Computed values

Task: estimate the B3LYP-D4/C-PCM with 12 explicit outer waters result for Cd(C2H7NO)(OH)(H2O)4⁺ (aq) (octahedral, singlet, ligand bound by 1 amine N, protonated at alcohol O; ligand, in any protonation state: ethanolamine).
Answer: d_av(Cd–N_amine) 2.340 Å, d_avg(Cd–OH) 2.241 Å, average cadmium–water bond length 2.416 Å, number of solute–outer water hydrogen bonds with the solute as donor 9 and H-bond count with outer waters (solute as acceptor) 4